{"compound": "monoclinic In3Sr7O2", "space_group": "#10", "method": "r²SCAN+SOC", "electronic density of states near the Fermi level (within about 0.4 eV) [states/eV per atom]": 0.416}
{"compound": "tetragonal AgY5Mg4", "space_group": "#123", "system": "neutral yttrium vacancy (V_Y) (site 2 of 3), 40-atom simulation cell", "method": "r²SCAN+D3(BJ)-ATM", "electronic density of states near the Fermi level (within about 0.4 eV) [states/eV per atom]": 0.939}
{"compound": "tetragonal Zn11Ca", "space_group": "#141", "method": "HSE06", "electronic density of states near the Fermi level (within about 0.4 eV) [states/eV per atom]": 0.174}
{"compound": "Nb3Pd", "space_group": "Pm-3n", "method": "r²SCAN+SOC", "electronic density of states near the Fermi level (within about 0.4 eV) [states/eV per atom]": 1.064}
{"compound": "trigonal Pd7Pt2", "space_group": "#162", "system": "neutral palladium vacancy (V_Pd) (next to 10 Pd and 2 Pt), 27-atom simulation cell", "method": "HLE17", "electronic density of states near the Fermi level (within about 0.4 eV) [states/eV per atom]": 1.686}
{"compound": "rhombohedral PdTe", "space_group": "#160", "method": "PBEsol", "electronic density of states near the Fermi level (within about 0.4 eV) [states/eV per atom]": 0.442}
{"compound": "trigonal Pt3VTe8", "space_group": "#164", "system": "neutral tellurium vacancy (Vac_Te) (site 1 of 4), 36-atom simulation cell", "method": "r²SCAN+D3(BJ)", "electronic density of states near the Fermi level (within about 0.4 eV) [states/eV per atom]": 0.406, "spin polarization around the Fermi energy [%]": 36.56, "net magnetic moment of the simulation cell (spin only) [μB]": 6.16, "largest on-site spin moment [μB]": 2.243}
{"compound": "tetragonal InZnAg5", "space_group": "#123", "system": "neutral silver vacancy (V_Ag) (11-fold site), 28-atom simulation cell", "method": "mTASK", "electronic density of states near the Fermi level (within about 0.4 eV) [states/eV per atom]": 0.299}
{"compound": "orthorhombic Au3Pd4Y", "space_group": "#51", "system": "silver at the palladium position (Ag_Pd) (site 1 of 2), 1 in every 16 substituted", "method": "PBEsol", "electronic density of states near the Fermi level (within about 0.4 eV) [states/eV per atom]": 0.339}
{"compound": "rhombohedral AlGaIrCa", "space_group": "#160", "system": "neutral aluminum vacancy (V_Al), 52-atom simulation cell", "method": "r²SCAN+SOC", "electronic density of states near the Fermi level (within about 0.4 eV) [states/eV per atom]": 0.403}
{"compound": "tetragonal SnV2Ti", "space_group": "#131", "system": "niobium at the titanium position (Nb_Ti), doped with 12.5% niobium", "method": "HSE06", "remark": "doubtful: the cells may differ in a second way, such as a distortion that only some of them made, so their differences needn't come from the stated change", "electronic density of states near the Fermi level (within about 0.4 eV) [states/eV per atom]": 0.829}
{"compound": "Pt7Cu", "space_group": "Fm-3m", "system": "Ag substituting for Cu, 1 in 4", "method": "PBEsol", "electronic density of states near the Fermi level (within about 0.4 eV) [states/eV per atom]": 1.170}
{"compound": "orthorhombic AlGaNiRu", "space_group": "#47", "system": "tin at the aluminum position (Sn_Al), doped with 25% tin", "method": "r²SCAN+rVV10", "electronic density of states near the Fermi level (within about 0.4 eV) [states/eV per atom]": 0.371}
{"compound": "PtAu15", "space_group": "P-6m2", "system": "neutral Au vacancy (site 1 of 5), 32-atom cell", "method": "BEEF-vdW", "electronic density of states near the Fermi level (within about 0.4 eV) [states/eV per atom]": 0.302}
{"compound": "A15 AuZr3", "method": "WC", "electronic density of states near the Fermi level (within about 0.4 eV) [states/eV per atom]": 1.061}
{"compound": "orthorhombic RhRuMoW", "space_group": "#47", "system": "neutral ruthenium-on-tungsten antisite defect (Ru_W), 32-atom simulation cell", "method": "rMS-RPBEl", "electronic density of states near the Fermi level (within about 0.4 eV) [states/eV per atom]": 0.754}